Simulation summary

With MS1, we obtain for In2TiAlSb2P2 (P1) a net magnetization of 0.12 μB/atom.